Calculated properties

Calculations on the reaction Cl* + H* → HCl(g) (recombinative desorption) at the two atoms of one dimer (Si-Cl and Ge-H) on otherwise clean Si₀.₅Ge₀.₅(001)-(2×1) coherently strained to Si (−2.0% strain) (periodic surface cell, 2.36 nm²) with HSE06-D3(BJ)//r2SCAN+rVV10 (remark: not checked against measurements; one random arrangement of the alloy) yield an overall reaction energy, products separated of 2.43 eV, a reaction energy ΔE before by-product desorption, products adsorbed of 2.31 eV and a desorption energy of the gas-phase product of 0.12 eV.
Calculations on one Sn atom on free-standing monolayer 1T-HfSe2 with one Se vacancy in the upper face (at the transition state for passing through) with r2SCAN+rVV10 yield a vertical displacement from the sheet midplane, upward positive of -0.87 Å, a QB(Sn) of 0.12 e, a closest Sn–Se distance of 2.46 Å, a closest Sn–Hf distance of 2.67 Å and a ΔE_def(sheet) of 3.37 eV.
With r2SCAN+rVV10, we obtain for the ligand transfer F* + AlH(CH3)2 → H* + AlF(CH3)2, which hands H to a top Hf atom (originally bonded to 5 F and 3 O) on fluorinated (1̄11) facet of m-HfO₂ carrying 18.3 F per square nanometre (1.31 nm^2 surface supercell) (remark: the starting site has a lower form; the surface is metastable, as it has a lower form) a ZPVE correction to the adsorption energy before reaction of 0.12 eV.
With PBEsol + transition-state theory with r2SCAN vibrations, we obtain for the Mo adatom on Al/Mo-terminated A15 Mo3Al(100) (lowest-energy termination, no surface reconstruction) (remark: the same calculation in r2SCAN missed its lab check on pure metals' adatoms; a lower path may exist; this ideal face wouldn't be stable in equilibrium) a base-10 logarithm of the defect's surface diffusion coefficient in cm²/s along the faster of two perpendicular axes at 300 °C of -22.2, a log₁₀(δD_s in cm³/s) at 100 °C (faster of two orthogonal surface directions, stoichiometric crystal) of -50.0, a log₁₀(δD_s in cm³/s) at 300 °C (faster of two orthogonal surface directions, stoichiometric crystal) of -36.2 and a log₁₀(δD_s in cm³/s) at 400 °C (faster of two orthogonal surface directions, stoichiometric crystal) of -32.4.
Calculations on SiGe (F-43m) at a substitutional In doping level of 2.2×10²⁰ cm⁻³ (Ge-site dopant fraction x = 0.926%) (atomically ordered alloy, neutral dopants on a regular lattice, r2SCAN cell of the dopant-free crystal, SOC off) with r2SCAN (remark: not checked against measurements) yield an energy shift of the top of the valence band on doping, with the cores of the host atoms lined up of 0.062 eV, a Bloch character retained by the valence band edge of 93 %, an In contribution to the valence band maximum of 2.6 %, a doping-induced conduction band edge shift (aligned at the host cores) of 0.017 eV, a retained spectral weight at the conduction band minimum (CBM) of 99 % and a fraction of the conduction band edge state on indium of 0.4 %.
With PBE0-D3(BJ)//ωB97X-D3(BJ), we obtain for dissociative ionization of gaseous Pt(CO) to Pt + CO⁺ + 2 e⁻ by electron impact (remark: not checked against measurements; includes a large, rough spin-orbit shift; a ground state's spin is unsure) a thermochemical threshold at 0 K of 16.94 eV.
With BEEF-vdW on rev-vdW-DF2 geometries, we obtain for an ordered monolayer of the thiol C12H10S (R-SH → RS* + H*, R = biphenyl-4-yl, H* on a surface anion) on bare monoclinic WO₃(001) substrate (3.69 molecules/nm², 2 per cell) (remark: this kind of calculation missed its lab check; such changes were mostly too negative; protons moved, so the layer isn't quite the equation's product) a vacuum level shift ΔE_vac on coating, excluding band bending of -1.96 eV.
Calculations on the reaction NH₃* + F* → NH₂* + HF* on Al-terminated γ-TiAl(110) with harmonic transition-state theory on rev-vdW-DF2 (remark: this method missed its lab check on barriers) yield a log10 of the reverse rate coefficient in s⁻¹ per surface site at 300 °C, for unit coverages of the reacting species of 8.0.